Calculated properties

Task: estimate the r²SCAN+rVV10 result for the Si2Cl6 + clean bixbyite Y2O3(111) system (non-dissociative adsorption, θ = 0.52 nm⁻²) (remark: at best metastable, as a reacted form is lower in r2SCAN+rVV10).
Answer: min. d(Cl–Y), adsorbate Cl to surface Y 2.86 Å, min. d(Si–O), adsorbate Si to surface O 1.64 Å, maximum adsorption-induced Si–Cl bond length change 0.260 Å and largest change in d(Si–Si) from the free to the adsorbed molecule 0.075 Å